{"compound": "baddeleyite-type hafnium dioxide", "system": "H_i-Vac_O, charge -2, at a 4-fold site of O, C1 symmetry", "method": "r2SCAN", "d_min(H–Hf) at the defect [Å]": 1.953, "net integrated spin magnetization [μ_B]": 1}
{"compound": "HfZrO4", "space_group": "Pc", "system": "vacancy of O next to interstitial H, polar orthorhombic phase, Hf and Zr in alternate (001) planes, charge +1, at a 3-fold site of O, C1 symmetry", "method": "r2SCAN", "remark": "the H fills the vacancy; the structure may be metastable in r2SCAN", "d_min(H–Hf) at the defect [Å]": 2.101, "net integrated spin magnetization [μ_B]": 0}